| Compound | Space group | System | Method | Calculated band gap [eV] |
|---|---|---|---|---|
| B2 Mg1 S6 Sr2(100) surface | C2/m, no. 12 | thickness t = 14.5 Å | HSE06@PBE | 2.56 |